Computed values

Mg2ZnBN3 (P63/mmc) | MACE-MPA-0 (machine-learned potential) | shear modulus (Hill average) 43.63 GPa | Young's modulus (Hill average) 114.1 GPa | elastic constant C11 153.5 GPa | elastic constant C12 76.69 GPa | elastic constant C13 50.51 GPa | elastic constant C33 232.1 GPa